Computed values

PBEsol on HSE06 geometries predicts that a Sb-on-N substitution in AlN (charge +2, spin 1, about Cs symmetry, nucleus: Sb with 4 Al at 2.44 to 2.56 Å, part of the defect and with the most spin) has a quadrupole coupling eQVzz/h of ¹²¹Sb of 739 MHz and a net spin on the atom (in its Voronoi cell) of 0.790 electrons.